Calculated properties

Tl3TaTe4 (I-43m) / r²SCAN+rVV10 / incompressibility: 22 GPa
Tl2Ba3O6 (110) surface (I4/mmm) / r²SCAN / specific surface energy: 0.6 J/m²
B20 RuSi / r²SCAN / crystallographic density Dx: 8.24 g/cc / decomposition energy ΔEd (compound minus competing phases): -77 meV/atom / atomization energy per atom: 6.14 eV/atom [experimental value: density 8.25 g/cm³ (FeSi type)]
Ba6Ta5O18 (R-3m), neutral oxygen vacancy, oxygen-rich environment / r²SCAN / E_form: 6.3 eV
Mg3P2 (Ia-3) / r²SCAN / net magnetization: 0.0 μB per atom
GeS (Ama2) / r²SCAN+rVV10 / incompressibility: 25 GPa [experimental value: GeS (alpha-SnS type, Pnma): bulk modulus 40.7 GPa]
LiBa4BiTe3 (102) surface (Pnma) / r²SCAN+rVV10 / specific surface energy: 0.5 J/m²
zinc-blende BeTe, hydrogen interstitial / r²SCAN, against HSE06's band edges / EC − ED: 1.81 eV / acceptor ionization energy ΔEA from the valence band edge: 0.88 eV / energy separation between the deepest defect level and the nearest band edge: 0.88 eV / ΔE_form(H_i, q = +1) at the VBM: 1.53 eV